[r2SCAN+rVV10] Sr₂MgBiSb in #36: mean Bader atomic volume of strontium = 22.2 Å³, mean Bader atomic volume of magnesium = 8.5 Å³, mean Bader atomic volume of bismuth = 57.6 Å³, mean Bader atomic volume of antimony = 62.6 Å³
[r2SCAN+rVV10] CsKWSe₄ in #11: absolute value of eQV_zz/h at the potassium nucleus = 1.76 MHz, K NQR frequency ν_NQR (highest line) = 0.941 MHz, Vzz(W) = 2.67 ×10²¹ V/m², electric field gradient asymmetry η at the tungsten nucleus = 0.91
[r2SCAN+U shifted to the HSE06 gap] MgTi14O25 in C2/c: 589 nm refractive index along an indicatrix axis inclined at 7° to a = 1.71, refractive index (589 nm, nearly ⊥ ab plane) = 2.03, b-axis refractive index at 589 nm = 2.26
[r²SCAN] Ti₂Au₂Ga in #65: nearest-neighbour Ti–Ga distance = 2.77 Å, nearest-neighbour Ti–Au distance = 2.81 Å
[r2SCAN+rVV10] In₄GeSe₄ in #205: average net Bader charge per In atom = 0.92 e, average net Bader charge per Ge atom = -0.40 e, average net Bader charge per Se atom = -0.82 e
[r²SCAN] La₂MnIn₈ in #123: Fermi-level density of states = 0.37 per eV per atom
[r2SCAN+U shifted to the HSE06 gap] NaBa₄U₃O₁₂ in #229: n∞ = 1.96, ion-clamped dielectric constant = 3.85, refractive index at 589 nm = 2.00, Abbe value = 37, lowest photon energy with direct absorption coefficient α_dir ≥ 1 μm⁻¹ = 4.66 eV, calculated energy difference ΔE (absorption onset minus band gap) = 0.84 eV
[r2SCAN+rVV10] KTl2InCl6 in R-3: occupation n_3p per K atom = 6.0, band center ε_3p − E_VBM of occupied K states = -11.56 eV, occupation n_6s per Tl atom = 1.9, band center ε_6s − E_VBM of occupied Tl states = -2.75 eV, occupation n_6p per Tl atom = 0.7, occupation n_5s per In atom = 0.8
[r2SCAN+U+rVV10] CsMnICl₆ in #5: average net Bader charge per Cs atom = 0.88 e, average net Bader charge per Mn atom = 1.59 e, average net Bader charge per I atom = 0.76 e, average net Bader charge per Cl atom = -0.54 e
[r²SCAN] La₂Y₂Pt₃ in #199: Fermi-level density of states = 0.79 per eV per atom
[r²SCAN] ZnGa₃ON₃ in #1: occupation n_3d per Zn atom = 9.9, band center ε_3d − E_VBM of occupied Zn states = -5.96 eV, occupation n_4s per Ga atom = 0.7, band center ε_4s − E_VBM of occupied Ga states = -7.57 eV, occupation n_4p per Ga atom = 0.9, band center ε_4p − E_VBM of occupied Ga states = -4.57 eV
[r²SCAN] LaScHfIr2 in I-4m2: electronic density of states N(EF) with SO coupling = 0.64 per eV per atom, cohesive energy including spin-orbit coupling = 6.22 eV atom⁻¹